Simulation summary

Formula; System; Method; Remark; Result
amorphous SiO2 with a methylated surface, used as a model of SiOCH, having 2.8 Si-CH3 and 1.4 OH per square nanometer; "reaction [C4H12NSi]* + Ru(dmbd)(CO)3 → [C4H12NSi]Ru(dmbd)(CO)2* + CO (Ru(dmbd)(CO)3 = tricarbonyl(2,3-dimethylbutadiene)ruthenium) at a full inhibitor layer of bis(dimethylamino)dimethylsilane (bound by SiMe2(NMe2)2 + H* → SiC4H12N* + C2H7N; 0.7 per nm²), cell footprint 1.45 nm², gas pressure set to 10 Pa"; transition-state theory on HSE06-D3(BJ)//r2SCAN+rVV10; "not checked against measurements; an unconfirmed saddle; one patch of a glass that a learned potential made; the slab may have a lower form; with estimated vibrations"; "log10 of the net rate per site in s⁻¹, ignoring competing reactions (150 °C) -18.4; log10 of the net rate per site in s⁻¹, ignoring competing reactions (250 °C) -15.4; log10 of the net rate per site in s⁻¹, ignoring competing reactions (350 °C) -13.3"
amorphous Al2O3 with 7.2 OH per nm²; "reaction C3H4F3S* + H* → CF3C2H4SH at a full inhibitor layer of CF3C2H4SH (bound by CF3C2H4SH + OH* → C3H4SF3* + H2O; 2.7 per nm²), 1.11 nm² cell"; transition-state theory on rev-vdW-DF2//r2SCAN+rVV10; "r2SCAN+rVV10 missed its lab check on layers' densities and losses; one patch of a glass that a learned potential made; the loss may only thin the layer; the slab has a lower form"; "log10 of the net rate per site in s⁻¹, ignoring competing reactions (150 °C) 6.9; log10 of the net rate per site in s⁻¹, ignoring competing reactions (250 °C) 9.1; log10 of the net rate per site in s⁻¹, ignoring competing reactions (350 °C) 10.6; log10 of the net rate per site in s⁻¹, ignoring competing reactions (450 °C) 11.6"
a-Si3N4 slab terminated by NH2 (4.3 nm⁻²) and NH (4.3 nm⁻²); "reaction [C5HF6O2]* + HfCp(NMe2)3 → NMe2* + [C5HF6O2]Hf(C5H5)(NMe2)2 (HfCp(NMe2)3 = (cyclopentadienyl)tris(dimethylamido)hafnium) at a full inhibitor layer of hexafluoroacetylacetone (enol) (bound by Hhfac + NH2* → C5HO2F6* + NH3; 1.7 per nm²), less one molecule per cell,, cell footprint 1.16 nm², gas pressure set to 10 Pa"; transition-state theory on HSE06-D3(BJ)//r2SCAN+rVV10; "not checked against measurements; a higher saddle may lie on the way; from a constrained structure, not a true saddle; its edge-sharing tetrahedra may be unusually reactive; one patch of a glass that a learned potential made; other bonds change too; the slab has a lower form; with estimated vibrations"; "log10 of the net rate per site in s⁻¹, ignoring competing reactions (150 °C) -19.6; log10 of the net rate per site in s⁻¹, ignoring competing reactions (250 °C) -16.7; log10 of the net rate per site in s⁻¹, ignoring competing reactions (350 °C) -14.7"
clean Ru(0001) surface; "reaction RuO4 → RuO3* + O* at a full inhibitor layer of pyridine (bound by pyridine → pyridine*; 2.5 per nm²), cell footprint 1.57 nm², gas pressure set to 10 Pa"; transition-state theory on r2SCAN+rVV10; "not checked against measurements; an unconfirmed saddle; other bonds change too; with estimated vibrations"; "log10 of the net rate per site in s⁻¹, ignoring competing reactions (150 °C) 4.3; log10 of the net rate per site in s⁻¹, ignoring competing reactions (250 °C) 4.2; log10 of the net rate per site in s⁻¹, ignoring competing reactions (350 °C) 4.1"
amorphous HfO2 with 6.7 OH per nm²; "reaction [C6H6N]* + HfI4 → I* + [C6H6N]HfI3 at a full inhibitor layer of aniline (bound by aniline + OH* → C6H6N* + H2O; 4.2 per nm²), 1.19 nm² cell, gas at 10 Pa"; transition-state theory on rev-vdW-DF2//r2SCAN+rVV10; "not checked against measurements; from a constrained structure, not a true saddle; one patch of a glass that a learned potential made; with estimated vibrations"; "log10 of the net rate per site in s⁻¹, ignoring competing reactions (150 °C) -15.2; log10 of the net rate per site in s⁻¹, ignoring competing reactions (250 °C) -12.7; log10 of the net rate per site in s⁻¹, ignoring competing reactions (350 °C) -11.0"
clean W(110) surface; "reaction Mo(NMe2)4 → C8H23MoN4* + H* (by C-H scission; Mo(NMe2)4 = tetrakis(dimethylamido)molybdenum) at a full inhibitor layer of aniline (bound by aniline → C6H6N* + ½ H2; 2.0 per nm²), cell footprint 1.48 nm², gas pressure set to 10 Pa"; transition-state theory on rev-vdW-DF2//r2SCAN+rVV10; "not checked against measurements; an unconfirmed saddle; assumes that the H is carried off; with estimated vibrations"; "log10 of the net rate per site in s⁻¹, ignoring competing reactions (150 °C) -3.3; log10 of the net rate per site in s⁻¹, ignoring competing reactions (250 °C) -3.9; log10 of the net rate per site in s⁻¹, ignoring competing reactions (350 °C) -4.2"